Relaxed structures from a DFT study of these cases:
- tricarbonyl(trimethylenemethane)ruthenium adsorbed on a full inhibitor layer of (dimethylamino)trimethylsilane (bound by SiMe3(NMe2) + H* → SiC3H9* + C2H7N; 2.8 per nm²) on wurtzite CoO(0001) with 5.7 bridging OH per nm² (a model of cobalt's native oxide)
- the reaction Ru(tmm)(CO)3 → C7H5O3Ru* + H* (by C-H scission, and then H2O leaves to the gas; Ru(tmm)(CO)3 = tricarbonyl(trimethylenemethane)ruthenium) at a full inhibitor layer of (dimethylamino)trimethylsilane (bound by SiMe3(NMe2) + H* → SiC3H9* + C2H7N; 2.8 per nm²) on wurtzite CoO(0001) with 5.7 bridging OH per nm² (a model of cobalt's native oxide)
- the reaction Ru(tmm)(CO)3 → Ru(tmm)(CO)2* + CO (Ru(tmm)(CO)3 = tricarbonyl(trimethylenemethane)ruthenium) at a full inhibitor layer of (dimethylamino)trimethylsilane (bound by SiMe3(NMe2) + H* → SiC3H9* + C2H7N; 2.8 per nm²) on wurtzite CoO(0001) with 5.7 bridging OH per nm² (a model of cobalt's native oxide)
- the reaction O-H* + Ru(tmm)(CO)3 → O-Ru(CO)3(tmm·H)* (Ru(tmm)(CO)3 = tricarbonyl(trimethylenemethane)ruthenium) at a full inhibitor layer of (dimethylamino)trimethylsilane (bound by SiMe3(NMe2) + H* → SiC3H9* + C2H7N; 2.8 per nm²) on wurtzite CoO(0001) with 5.7 bridging OH per nm² (a model of cobalt's native oxide)
- tricarbonyl(trimethylenemethane)ruthenium adsorbed on a full inhibitor layer of (dimethylamino)trimethylsilane (bound by SiMe3(NMe2) + H* → SiC3H9* + C2H7N; 2.8 per nm²), less one molecule per cell, on wurtzite CoO(0001) with 5.7 bridging OH per nm² (a model of cobalt's native oxide)
- the reaction Ru(tmm)(CO)3 → C7H5O3Ru* + H* (by C-H scission, and then H2O leaves to the gas; Ru(tmm)(CO)3 = tricarbonyl(trimethylenemethane)ruthenium) at a full inhibitor layer of (dimethylamino)trimethylsilane (bound by SiMe3(NMe2) + H* → SiC3H9* + C2H7N; 2.8 per nm²), less one molecule per cell, on wurtzite CoO(0001) with 5.7 bridging OH per nm² (a model of cobalt's native oxide)
- the reaction O-H* + Ru(tmm)(CO)3 → O-Ru(CO)3(tmm·H)* (Ru(tmm)(CO)3 = tricarbonyl(trimethylenemethane)ruthenium) at a full inhibitor layer of (dimethylamino)trimethylsilane (bound by SiMe3(NMe2) + H* → SiC3H9* + C2H7N; 2.8 per nm²), less one molecule per cell, on wurtzite CoO(0001) with 5.7 bridging OH per nm² (a model of cobalt's native oxide)
- the reaction Ru(tmm)(CO)3 → Ru(tmm)(CO)2* + CO (Ru(tmm)(CO)3 = tricarbonyl(trimethylenemethane)ruthenium) at a full inhibitor layer of (dimethylamino)trimethylsilane (bound by SiMe3(NMe2) + H* → SiC3H9* + C2H7N; 2.8 per nm²), less one molecule per cell, on wurtzite CoO(0001) with 5.7 bridging OH per nm² (a model of cobalt's native oxide)

They can include metastable forms and reference structures, such as a clean host or a free molecule. Learned potentials proposed many of the starting structures, and made any amorphous part.

A slab (C19Co48H54O59RuSi4), relaxed in r2SCAN+rVV10 with the first 40 atoms held:
185
Lattice="12.7368 0 0 -6.3684 11.0304 0 0 0 30" pbc="T T F"
H 1.754 0.906 6
H 8.122 0.905 6.001
H 0.161 3.662 6
H 6.529 3.664 6.001
H -1.429 6.42 6.001
H 4.937 6.42 6
H -3.023 9.176 6.001
H 3.343 9.177 6.001
O 1.616 0.841 6.953
O 7.983 0.842 6.953
O 4.662 0.851 7.036
O 11.029 0.853 7.035
O 0.023 3.599 6.952
O 3.07 3.609 7.035
O 6.391 3.6 6.953
O 9.437 3.61 7.036
O -1.568 6.356 6.953
O 1.477 6.366 7.035
O 4.799 6.357 6.953
O 7.845 6.368 7.035
O -3.161 9.113 6.953
O -0.115 9.124 7.035
O 3.206 9.114 6.953
O 6.253 9.125 7.036
Co -0.131 1.685 7.573
Co 6.237 1.686 7.574
Co -1.722 4.443 7.574
Co 4.645 4.444 7.575
Co -3.314 7.199 7.574
Co 3.053 7.201 7.575
Co -4.906 9.958 7.574
Co 1.461 9.959 7.574
Co 3.227 1.888 7.74
Co 9.595 1.89 7.74
Co 1.635 4.645 7.739
Co 8.002 4.647 7.74
Co 0.044 7.403 7.741
Co 6.411 7.405 7.74
Co -1.549 10.16 7.74
Co 4.818 10.162 7.739
O -0.051 1.823 9.517
O 6.317 1.823 9.518
O -1.636 4.586 9.514
O 4.731 4.585 9.515
O -3.234 7.34 9.517
O 3.133 7.341 9.518
O -4.823 10.098 9.515
O 1.546 10.099 9.515
O 3.224 1.864 9.702
O 9.593 1.863 9.701
O 1.622 4.62 9.702
O 7.989 4.619 9.702
O 0.041 7.381 9.702
O 6.408 7.379 9.701
O -1.562 10.136 9.703
O 4.805 10.135 9.703
Co 1.569 0.921 10.105
Co 7.938 0.922 10.105
Co -0.026 3.674 10.121
Co 6.34 3.674 10.122
Co -1.614 6.439 10.105
Co 4.753 6.439 10.106
Co -3.212 9.191 10.123
Co 3.156 9.191 10.126
Co 4.789 0.935 10.421
Co 11.158 0.935 10.419
Co 3.197 3.699 10.411
Co 9.566 3.699 10.408
Co 1.606 6.451 10.418
Co 7.974 6.452 10.416
Co 0.012 9.215 10.414
Co 6.38 9.213 10.413
O 1.581 0.854 12.025
O 7.953 0.857 12.025
O -0.033 3.59 12.043
O 6.332 3.591 12.044
O -1.602 6.379 12.025
O 4.762 6.378 12.026
O -3.218 9.106 12.043
O 3.148 9.107 12.047
O 4.768 0.898 12.413
O 11.138 0.896 12.409
O 3.187 3.682 12.386
O 9.559 3.684 12.382
O 1.584 6.414 12.406
O 7.955 6.414 12.403
O 0.003 9.199 12.389
O 6.368 9.194 12.39
Co 0.064 1.807 12.733
Co 6.434 1.807 12.732
Co -1.527 4.605 12.715
Co 4.838 4.605 12.718
Co -3.122 7.325 12.737
Co 3.244 7.325 12.741
Co -4.716 10.111 12.722
Co 1.655 10.117 12.728
Co 3.057 1.767 13.03
Co 9.431 1.768 13.03
Co 1.446 4.524 13.04
Co 7.817 4.524 13.034
Co -0.123 7.285 13.033
Co 6.245 7.281 13.037
Co -1.741 10.037 13.046
Co 4.628 10.036 13.046
O 1.428 2.625 14.062
O 7.803 2.627 14.057
O -1.758 8.142 14.065
O 4.606 8.139 14.069
O -0.222 5.347 14.181
O 6.149 5.355 14.175
O -3.416 10.844 14.185
O 2.959 10.855 14.19
H 1.323 2.485 15.006
H 7.714 2.498 15.004
H -1.848 8.014 15.012
H 4.515 8.014 15.017
H 5.418 2.512 15.08
H -0.993 2.49 15.218
H 10.253 3.434 15.265
H -4.128 7.983 15.263
H 2.209 8.011 15.273
H 0.712 8.944 15.342
H 7.092 8.882 15.345
H 3.906 3.369 15.392
C 4.941 3.25 15.734
Si -0.557 4.916 15.728
Si 5.832 4.907 15.721
Si -3.75 10.43 15.736
Si 2.643 10.446 15.748
C -1.51 3.296 15.751
C -4.652 8.78 15.801
C 1.698 8.819 15.807
H 0.553 0.77 15.98
H 3.768 6.269 16.038
H 6.981 0.83 16.065
H -2.58 6.332 16.074
H 1.806 4.215 16.218
H 8.201 4.24 16.235
H 5.013 9.768 16.231
H -1.413 9.714 16.328
C 1.469 0.629 16.563
C 7.92 0.678 16.605
C 4.698 6.118 16.594
C -1.637 6.173 16.604
H 1.944 1.601 16.726
H 8.428 1.641 16.724
H 4.911 2.83 16.743
C 1.028 4.792 16.725
C 7.416 4.828 16.718
H -1.126 7.133 16.728
C 4.233 10.344 16.735
C -2.169 10.385 16.742
H 4.64 0.356 16.763
H -1.696 2.957 16.775
H 5.18 7.088 16.756
H -4.796 8.453 16.836
H 1.536 8.491 16.839
H 11.001 0.318 16.9
H 1.434 5.791 16.905
H 7.813 5.838 16.857
H 1.165 0.254 17.545
H 7.659 0.329 17.609
H 4.423 5.729 17.58
H -1.892 5.813 17.606
H 0.839 4.329 17.697
H 7.242 4.404 17.711
H 4.067 9.894 17.718
H -2.36 10.08 17.774
H 2.972 3.21 18.224
H 4.103 1.852 18.737
C 3.435 2.653 19.03
O -0.608 2.375 19.128
C 0.376 2.258 19.701
H 2.149 4.822 19.88
O -4.034 10.1 20.21
C 3.651 3.31 20.281
C 2.193 0.189 20.403
Ru 2.02 2.076 20.661
C 2.63 4.237 20.656
H 4.816 1.668 21.086
C 4.126 2.466 21.331
H 2.666 4.686 21.641
H 4.199 2.869 22.334
C 1.25 2.036 22.415
O 0.828 2.038 23.478

A slab (C19Co48H54O59RuSi4), relaxed in r2SCAN+rVV10 with the first 40 atoms held:
185
Lattice="12.7368 0 0 -6.3684 11.0304 0 0 0 30" pbc="T T F"
H 1.754 0.906 6
H 8.122 0.905 6.001
H 0.161 3.662 6
H 6.529 3.664 6.001
H -1.429 6.42 6.001
H 4.937 6.42 6
H -3.023 9.176 6.001
H 3.343 9.177 6.001
O 1.616 0.841 6.953
O 7.983 0.842 6.953
O 4.662 0.851 7.036
O 11.029 0.853 7.035
O 0.023 3.599 6.952
O 3.07 3.609 7.035
O 6.391 3.6 6.953
O 9.437 3.61 7.036
O -1.568 6.356 6.953
O 1.477 6.366 7.035
O 4.799 6.357 6.953
O 7.845 6.368 7.035
O -3.161 9.113 6.953
O -0.115 9.124 7.035
O 3.206 9.114 6.953
O 6.253 9.125 7.036
Co -0.131 1.685 7.573
Co 6.237 1.686 7.574
Co -1.722 4.443 7.574
Co 4.645 4.444 7.575
Co -3.314 7.199 7.574
Co 3.053 7.201 7.575
Co -4.906 9.958 7.574
Co 1.461 9.959 7.574
Co 3.227 1.888 7.74
Co 9.595 1.89 7.74
Co 1.635 4.645 7.739
Co 8.002 4.647 7.74
Co 0.044 7.403 7.741
Co 6.411 7.405 7.74
Co -1.549 10.16 7.74
Co 4.818 10.162 7.739
O -0.054 1.829 9.517
O 6.312 1.829 9.517
O -1.641 4.59 9.514
O 4.724 4.59 9.515
O -3.237 7.345 9.518
O 3.13 7.342 9.518
O -4.827 10.105 9.515
O 1.541 10.104 9.515
O 3.221 1.867 9.702
O 9.589 1.868 9.701
O 1.618 4.622 9.702
O 7.987 4.623 9.702
O 0.037 7.382 9.702
O 6.405 7.384 9.701
O -1.566 10.138 9.703
O 4.803 10.138 9.701
Co 1.565 0.927 10.108
Co 7.933 0.928 10.103
Co -0.032 3.68 10.123
Co 6.336 3.681 10.119
Co -1.618 6.443 10.108
Co 4.75 6.443 10.106
Co -3.217 9.196 10.122
Co 3.153 9.194 10.118
Co 4.786 0.939 10.42
Co 11.155 0.94 10.417
Co 3.192 3.702 10.414
Co 9.562 3.704 10.41
Co 1.602 6.453 10.419
Co 7.971 6.455 10.417
Co 0.007 9.217 10.413
Co 6.377 9.218 10.413
O 1.577 0.865 12.029
O 7.944 0.865 12.023
O -0.039 3.597 12.045
O 6.328 3.598 12.04
O -1.607 6.38 12.028
O 4.764 6.382 12.027
O -3.224 9.112 12.044
O 3.147 9.107 12.039
O 4.763 0.901 12.41
O 11.132 0.902 12.406
O 3.185 3.688 12.389
O 9.555 3.688 12.385
O 1.58 6.416 12.409
O 7.948 6.418 12.405
O -0.002 9.201 12.389
O 6.368 9.203 12.388
Co 0.057 1.814 12.736
Co 6.425 1.815 12.731
Co -1.531 4.607 12.727
Co 4.837 4.609 12.721
Co -3.127 7.329 12.735
Co 3.243 7.327 12.736
Co -4.717 10.122 12.725
Co 1.652 10.12 12.71
Co 3.056 1.772 13.035
Co 9.426 1.773 13.026
Co 1.441 4.526 13.044
Co 7.811 4.528 13.038
Co -0.128 7.285 13.037
Co 6.243 7.289 13.035
Co -1.744 10.04 13.044
Co 4.625 10.04 13.041
O 1.421 2.631 14.064
O 7.793 2.637 14.053
O -1.767 8.145 14.064
O 4.608 8.147 14.064
O -0.23 5.348 14.19
O 6.144 5.347 14.187
O -3.415 10.858 14.191
O 2.959 10.853 14.173
H 1.329 2.507 15.011
H 7.695 2.518 15
H -1.86 8.016 15.01
H 4.516 8.023 15.012
H 5.369 2.493 15.206
H -4.187 8.015 15.239
H 2.208 7.991 15.178
H -0.983 2.5 15.258
H 3.876 3.431 15.276
H 10.257 3.432 15.33
H 0.689 8.885 15.287
H 7.054 8.948 15.347
Si -0.55 4.932 15.746
Si 5.806 4.914 15.733
C 1.684 8.773 15.737
Si -3.743 10.442 15.743
Si 2.585 10.425 15.711
C -1.494 3.305 15.796
C 4.855 3.292 15.751
C -4.689 8.816 15.793
H 6.9 0.78 15.855
H 3.781 6.334 16.046
H 0.598 0.828 16.064
H -2.579 6.347 16.066
H 1.81 4.224 16.251
H 8.153 4.177 16.276
H -1.409 9.67 16.309
H 4.91 9.73 16.359
C 7.773 0.622 16.495
C 1.537 0.673 16.604
C -1.642 6.19 16.608
C 4.712 6.169 16.596
H 2.046 1.633 16.731
H 8.249 1.584 16.704
C 1.039 4.83 16.733
C 7.381 4.792 16.743
H 5.222 7.127 16.736
H -1.134 7.151 16.741
C -2.161 10.334 16.741
H 4.66 0.297 16.812
H 4.675 2.943 16.772
H -1.659 2.971 16.826
H 1.539 8.417 16.762
H -4.834 8.472 16.823
C 4.128 10.372 16.771
H 10.918 0.348 16.857
H 1.454 5.834 16.861
H 7.808 5.79 16.878
H 7.4 0.234 17.446
H 1.273 0.319 17.606
H -1.909 5.831 17.607
H 4.433 5.805 17.59
H 0.865 4.417 17.731
H 7.185 4.382 17.739
H -2.365 9.989 17.76
H 3.903 10.021 17.783
O 4.051 1.882 19.118
O 0.176 8.956 19.083
O 8.663 2.043 19.567
C 4.903 1.353 19.67
C 0.075 9.943 19.651
C 7.76 1.459 19.957
Ru 6.274 0.505 20.7
H 3.955 0.104 22.316
H -1.425 9.586 22.306
C -1.438 10.668 22.269
C 6.03 1.769 22.535
C 0.96 10.766 22.522
H 5.079 2.283 22.588
H 1.027 9.686 22.565
H 8.232 0.279 22.767
C 6.064 0.357 22.763
H 6.905 2.358 22.781

A slab (C19Co48H54O59RuSi4), relaxed in r2SCAN+rVV10 with the first 40 atoms held:
185
Lattice="12.7368 0 0 -6.3684 11.0304 0 0 0 30" pbc="T T F"
H 1.754 0.906 6
H 8.122 0.905 6.001
H 0.161 3.662 6
H 6.529 3.664 6.001
H -1.429 6.42 6.001
H 4.937 6.42 6
H -3.023 9.176 6.001
H 3.343 9.177 6.001
O 1.616 0.841 6.953
O 7.983 0.842 6.953
O 4.662 0.851 7.036
O 11.029 0.853 7.035
O 0.023 3.599 6.952
O 3.07 3.609 7.035
O 6.391 3.6 6.953
O 9.437 3.61 7.036
O -1.568 6.356 6.953
O 1.477 6.366 7.035
O 4.799 6.357 6.953
O 7.845 6.368 7.035
O -3.161 9.113 6.953
O -0.115 9.124 7.035
O 3.206 9.114 6.953
O 6.253 9.125 7.036
Co -0.131 1.685 7.573
Co 6.237 1.686 7.574
Co -1.722 4.443 7.574
Co 4.645 4.444 7.575
Co -3.314 7.199 7.574
Co 3.053 7.201 7.575
Co -4.906 9.958 7.574
Co 1.461 9.959 7.574
Co 3.227 1.888 7.74
Co 9.595 1.89 7.74
Co 1.635 4.645 7.739
Co 8.002 4.647 7.74
Co 0.044 7.403 7.741
Co 6.411 7.405 7.74
Co -1.549 10.16 7.74
Co 4.818 10.162 7.739
O -0.054 1.825 9.517
O 6.315 1.826 9.518
O -1.641 4.587 9.515
O 4.727 4.588 9.515
O -3.236 7.34 9.517
O 3.131 7.343 9.518
O -4.827 10.1 9.515
O 1.542 10.102 9.515
O 3.222 1.866 9.702
O 9.59 1.865 9.702
O 1.619 4.621 9.702
O 7.987 4.62 9.702
O 0.038 7.382 9.702
O 6.406 7.38 9.701
O -1.565 10.137 9.703
O 4.803 10.135 9.703
Co 1.566 0.923 10.103
Co 7.935 0.925 10.107
Co -0.03 3.677 10.12
Co 6.337 3.678 10.122
Co -1.617 6.44 10.106
Co 4.75 6.441 10.107
Co -3.214 9.192 10.12
Co 3.152 9.194 10.125
Co 4.787 0.937 10.42
Co 11.155 0.936 10.418
Co 3.194 3.701 10.412
Co 9.562 3.7 10.411
Co 1.603 6.453 10.418
Co 7.972 6.452 10.417
Co 0.009 9.217 10.415
Co 6.376 9.214 10.413
O 1.579 0.856 12.024
O 7.949 0.862 12.027
O -0.034 3.592 12.041
O 6.329 3.594 12.043
O -1.602 6.379 12.026
O 4.76 6.381 12.027
O -3.22 9.104 12.04
O 3.145 9.11 12.046
O 4.764 0.9 12.411
O 11.135 0.898 12.408
O 3.186 3.686 12.387
O 9.558 3.686 12.387
O 1.581 6.416 12.407
O 7.951 6.415 12.405
O 0.002 9.203 12.39
O 6.367 9.196 12.389
Co 0.061 1.809 12.731
Co 6.428 1.81 12.733
Co -1.526 4.605 12.718
Co 4.837 4.607 12.721
Co -3.123 7.324 12.736
Co 3.242 7.328 12.739
Co -4.716 10.112 12.718
Co 1.654 10.122 12.728
Co 3.055 1.77 13.026
Co 9.429 1.77 13.034
Co 1.443 4.525 13.041
Co 7.814 4.524 13.036
Co -0.124 7.288 13.033
Co 6.243 7.283 13.037
Co -1.743 10.037 13.043
Co 4.626 10.038 13.045
O 1.426 2.626 14.059
O 7.794 2.629 14.058
O -1.759 8.141 14.064
O 4.604 8.142 14.068
O -0.22 5.343 14.187
O 6.144 5.354 14.18
O -3.416 10.841 14.18
O 2.957 10.86 14.192
H 1.32 2.489 15.003
H 7.705 2.506 15.006
H -1.85 8.014 15.011
H 4.511 8.019 15.015
H 5.403 2.505 15.133
H -1.003 2.487 15.211
H -4.133 7.975 15.248
H 10.243 3.431 15.261
H 2.203 8.015 15.258
H 0.705 8.945 15.344
H 7.085 8.869 15.343
H 3.895 3.39 15.376
C -1.52 3.29 15.747
Si -0.567 4.91 15.731
Si 5.825 4.914 15.727
Si -3.763 10.424 15.727
Si 2.637 10.447 15.748
C 4.917 3.267 15.753
C -4.655 8.769 15.791
C 1.694 8.819 15.802
H 0.54 0.759 15.916
H 3.77 6.289 16.039
H 6.973 0.829 16.059
H -2.588 6.332 16.052
H 8.189 4.234 16.243
H 5 9.755 16.249
H 1.773 4.16 16.281
H -1.426 9.725 16.323
C 1.433 0.615 16.532
C 7.909 0.676 16.604
C 4.699 6.137 16.596
C -1.655 6.167 16.597
H 1.901 1.586 16.72
H 8.415 1.639 16.73
C 1.007 4.786 16.746
C 7.409 4.829 16.724
H -1.144 7.126 16.733
C 4.223 10.347 16.74
C -2.187 10.388 16.741
H 4.617 0.361 16.769
H 4.85 2.875 16.772
H 11.03 2.947 16.769
H 5.185 7.105 16.753
H -4.791 8.44 16.826
H 1.539 8.483 16.832
H 10.999 0.321 16.887
H 1.442 5.781 16.877
H 7.812 5.836 16.86
H 1.093 0.232 17.498
H 7.643 0.322 17.605
H -1.928 5.804 17.593
H 4.422 5.755 17.584
H 0.792 4.383 17.74
H 7.232 4.409 17.719
H 4.049 9.917 17.73
H -2.377 10.073 17.771
H 2.903 3.175 18.351
H 3.998 1.74 18.71
O -0.684 2.355 19.122
C 3.35 2.52 19.09
C 0.285 2.129 19.689
O -4.244 9.859 19.919
H 2.106 4.604 20.184
C -4.347 10.964 20.202
C 3.57 3.021 20.41
Ru 1.907 1.79 20.641
C 2.568 3.921 20.887
H 4.69 1.269 21.025
C 4.017 2.049 21.358
H 2.608 4.251 21.917
C 1.103 1.576 22.363
H 4.092 2.331 22.401
O 0.655 1.474 23.411

A slab (C12Co48H48O56Si4), relaxed in r2SCAN+rVV10 with the first 40 atoms held:
168
Lattice="12.7368 0 0 -6.3684 11.0304 0 0 0 25" pbc="T T F"
H 1.754 0.906 6.001
H 8.122 0.905 6.001
H 0.161 3.662 6
H 6.529 3.664 6.001
H -1.429 6.42 6.001
H 4.937 6.42 6.001
H -3.023 9.176 6.001
H 3.343 9.177 6.001
O 1.616 0.841 6.953
O 7.983 0.842 6.953
O 4.662 0.851 7.036
O 11.029 0.853 7.035
O 0.023 3.599 6.952
O 3.07 3.609 7.035
O 6.391 3.6 6.953
O 9.437 3.61 7.036
O -1.568 6.356 6.953
O 1.477 6.366 7.035
O 4.799 6.357 6.953
O 7.845 6.368 7.035
O -3.161 9.113 6.953
O -0.115 9.124 7.035
O 3.206 9.114 6.953
O 6.253 9.125 7.036
Co -0.131 1.685 7.573
Co 6.237 1.686 7.574
Co -1.722 4.443 7.574
Co 4.645 4.444 7.574
Co -3.314 7.199 7.574
Co 3.053 7.201 7.574
Co -4.906 9.958 7.574
Co 1.461 9.959 7.574
Co 3.227 1.888 7.74
Co 9.595 1.89 7.74
Co 1.635 4.645 7.739
Co 8.002 4.647 7.74
Co 0.044 7.403 7.741
Co 6.411 7.405 7.739
Co -1.549 10.16 7.74
Co 4.818 10.162 7.739
O -0.083 1.82 9.532
O 6.337 1.796 9.54
O -1.645 4.586 9.514
O 4.757 4.649 9.508
O -3.215 7.311 9.541
O 3.101 7.335 9.533
O 1.539 10.101 9.514
O -4.796 10.164 9.507
O 3.181 1.822 9.703
O 9.543 1.812 9.702
O 1.617 4.608 9.688
O 7.92 4.642 9.672
O -0.009 7.327 9.703
O 6.365 7.338 9.703
O 4.801 10.124 9.688
O -1.633 10.157 9.672
Co -0.039 3.67 10.118
Co 6.313 3.659 10.131
Co -3.239 9.174 10.131
Co 3.145 9.186 10.119
Co 7.917 0.879 10.243
Co 1.515 0.954 10.235
Co -1.635 6.394 10.243
Co 4.699 6.47 10.235
Co 3.232 3.687 10.291
Co 9.503 3.69 10.277
Co -0.05 9.205 10.278
Co 6.416 9.202 10.29
Co 4.778 0.939 10.421
Co 11.131 0.923 10.416
Co 1.578 6.438 10.416
Co 7.961 6.454 10.421
O 6.318 3.578 12.049
O 0.006 3.685 12.038
O -3.235 9.094 12.049
O 3.19 9.201 12.039
O 8.024 0.779 12.198
O 1.428 0.96 12.174
O 3.318 3.652 12.246
O 9.41 3.752 12.204
O -1.529 6.294 12.198
O 4.613 6.475 12.175
O 6.503 9.168 12.246
O -0.143 9.267 12.204
O 4.777 0.933 12.41
O 11.095 0.86 12.419
O 1.543 6.375 12.419
O 7.961 6.449 12.41
Co -1.606 4.458 12.725
Co 4.876 4.659 12.735
Co 1.579 9.973 12.726
Co -4.677 10.174 12.734
Co 6.464 1.812 12.774
Co 1.608 4.467 12.767
Co -3.089 7.327 12.774
Co 4.792 9.983 12.767
Co 3.068 1.818 12.985
Co -0.079 1.949 13.034
Co 9.495 1.903 12.979
Co 7.784 4.55 13.019
Co 6.252 7.333 12.984
Co -0.058 7.418 12.98
Co 3.105 7.464 13.034
Co -1.768 10.065 13.019
O 7.843 2.63 14.08
O 1.587 2.866 14.087
O -1.71 8.146 14.08
O 4.771 8.382 14.086
O -1.563 2.988 14.187
O 6.164 5.358 14.184
O 1.621 8.503 14.187
O -3.389 10.874 14.184
H 7.709 2.658 15.03
H 1.497 2.987 15.035
H -1.844 8.173 15.03
H 4.682 8.503 15.035
H 7.203 0.284 15.306
H 3.331 4.608 15.287
H -2.349 5.799 15.304
H 6.514 10.124 15.287
H 0.238 0.854 15.377
H 8.915 4.829 15.376
H 3.423 6.369 15.377
H -0.637 10.344 15.377
Si 5.669 5.321 15.748
Si -3.884 10.836 15.748
Si -1.791 3.416 15.752
C -2.837 4.972 15.835
C 3.797 5.442 15.825
Si 1.394 8.931 15.752
C 0.347 10.487 15.836
C -5.756 10.957 15.825
H 5.817 2.845 15.997
H 0.423 4.53 16.032
H -3.736 8.36 15.995
H 3.608 10.045 16.032
H 9.214 1.671 16.241
H -0.34 7.188 16.245
H 3.118 2.176 16.259
H 6.305 7.691 16.256
C 6.138 3.709 16.586
C -0.168 3.812 16.609
C -3.416 9.224 16.586
C 3.017 9.328 16.609
C 3.269 1.198 16.722
C 10.13 2.032 16.713
C 6.453 6.714 16.722
C 0.579 7.547 16.714
H 4.348 1.043 16.8
H 10.807 1.178 16.794
H 0.435 2.915 16.785
H 7.215 3.638 16.765
H 7.531 6.557 16.804
H 1.254 6.691 16.79
H 3.619 8.43 16.785
H -2.338 9.152 16.765
H -2.994 5.294 16.869
H 3.439 5.407 16.859
H 0.19 10.808 16.871
H -6.114 10.922 16.859
H 5.648 3.631 17.561
H -0.353 4.265 17.587
H -3.907 9.145 17.56
H 2.832 9.781 17.587
H 2.869 1.243 17.739
H 9.881 2.35 17.73
H 6.049 6.762 17.737
H 0.335 7.863 17.733
